DFT results

Task: estimate the LAK result for Ba2Sr2BiSb in Imm2 (remark: doubtful: it includes the strain energy of another functional's geometry).
Answer: energy of mixing from Ba4BiSb and Sr4BiSb in the I4mm structure 23.59 meV/atom